Simulation summary

Co6NbTi5 (#65), under 2 GPa / r2SCAN (remark: doubtful: the average over energy may be far from the value at the Fermi level itself, and can even change the other way) / D(E) averaged from about 0.4 eV below to about 0.4 eV above EF 0.659 states/eV per atom
As9Cs2RbZn12 (#65) / PBEsol / D(E) averaged from about 0.4 eV below to about 0.4 eV above EF 0.082 states/eV per atom
Cu6ZnO8 (Fm-3m), -1.5% uniaxial strain along [111], other dimensions held / r2SCAN / D(E) averaged from about 0.4 eV below to about 0.4 eV above EF 0.452 states/eV per atom / E(ε) − E(0) 2.022 meV atom⁻¹ / uniaxial tensile stress (negative in compression) -2.994 GPa
Si2TiZr (#25), under 9 GPa / SCAN / D(E) averaged from about 0.4 eV below to about 0.4 eV above EF 0.481 states/eV per atom